Calculated properties

* Ta(CH3OH)(CH3O)2(NH) adsorbed on N-terminated ε-TaN(10-11): r2SCAN+rVV10//rev-vdW-DF2 (remark: the same calculation in rev-vdW-DF2 missed its lab check) formation energy with Ta(s), CH4(g), H2O(g), NH3(g) and H2(g) as reference species -3.01 eV
* the reaction Al(CH3)3* + WF6* → Al(CH3)3F* + WF5* on W(110): harmonic transition-state theory on optB88-vdW//rev-vdW-DF2 (remark: the same calculation in rev-vdW-DF2 missed its lab check on barriers; a pose with a barely broken bond is lower; no saddle, as the path falls straight to the products; further bonds break past the saddle) log10 kb (s⁻¹ per site, unit coverages) at 300 °C -1.2
* threefold-coordinated Si atom with one dangling bond and three Si neighbours, near the interface between HfSiO4 and Si(001), 0.5 Å into the Si from interface 2, the lower (001) face of Si against HfSiO4, total charge +1, reaction: Si-H + H on an anion → bare Si + H2: HSE06 (remark: one path at one site in one model; the H2 is bound to the site; this method missed its lab check) transition-state energy ETS referenced to an isolated neutral DB, H2(g) and a hole at the silicon valence band edge -0.14 eV, final-state energy EFS measured from the separated neutral dangling bond, gas-phase H2 and hole at the top of the Si valence band -0.20 eV
* aqueous Si(OH)3-CH2SiH3 + OH⁻ reaction (Si-C bond broken, SiC or SiCO cluster model), 3 additional explicit water molecules, 1 M etchant, associative mechanism: r2SCAN-D4/SMD//B3LYP-D4 (remark: this method missed its lab check; the change with temperature is unreliable) log10(k_Eyring/s⁻¹) per bond at 80 °C with 1 mol/L etchant -2.0